Computed values

crystal & space group & theory & K$_{0}$ [GPa] \\
\hline
hexagonal WMoSe$_{4}$ & P-6m2 & PBE+D3(BJ) & 57 \\
monoclinic GaAlSe$_{3}$ & Cc & MACE-MPA-0 (machine-learned potential) & 32 \\